DFT results

r²SCAN predicts that Al1 Ba1 In1 Se4 (P4/nbm) has an electronic dielectric permittivity ε_el (r2SCAN meta-GGA) of 5.22.
the study of adsorption in HSE06 (starting from r2SCAN's structures) gives a (010)-oriented surface of C2 Ca1 O6 Sr1 (Pmc2_1) an adsorption energy E_ads of CO calculated with the HSE06 hybrid functional of -0.20 eV.
derived from HSE06, and from the study of doping limits (r2SCAN, against HSE06's band edges) gives Ag2CdZn3Ga2S8 (P1) an energy difference between the n-type and p-type doping limits of 1.25 eV.
r²SCAN gives Au1 K1 Tl1 (Pnma) a rigidity modulus of 9 GPa and a modulus of elasticity in tension of 25 GPa.
derived from HSE06, and from the study of doping limits (r2SCAN, against HSE06's band edges) gives Al1 Cu1 Mg2 Se4 (Pmn2_1) an energy difference between the n-type and p-type doping limits of 0.98 eV.
HSE06 predicts that K-phase YSiO2N (C2/c) has a calculated electronic band gap of 5.77 eV.
r2SCAN+rVV10 gives a (100)-oriented surface of Ba1 Cu2 O2 (I4_1/amd) an electron affinity χ from a semilocal functional of 1.96 eV and a semilocal ionization energy of 3.52 eV.
r²SCAN gives orthorhombic NdBO3 (remark: 4f moments left out) a net magnetic moment μ of 0.00 μB per atom.
r²SCAN gives Ca2 O3 Y1 (Immm) a ρ_calc of 4.39 g/cm^3, a formation energy with respect to competing phases of 97 meV per atom, an E_coh of 5.93 eV/atom and a density of states at the Fermi level of 0.23 per eV per atom.
RPBE predicts that a (001)-oriented surface of In1 Re2 Ti3 (P4/mmm) has a DFT-RPBE OH adsorption energy of -1.56 eV, a RPBE adsorption energy of Cl of -2.20 eV and a DFT-RPBE adsorption energy of atomic chlorine minus that of OH of -0.646 eV.
r²SCAN gives Cs2 Li1 Nb1 O4 (Cmc2_1) a ρ_calc of 4.37 g/cm^3, a formation energy with respect to competing phases of -1 meV per atom and an E_coh of 5.05 eV/atom.
r2SCAN+rVV10 predicts that a (100)-oriented surface of Bi1 Hg1 Sb1 (C2/m) has a WF of 4.16 eV.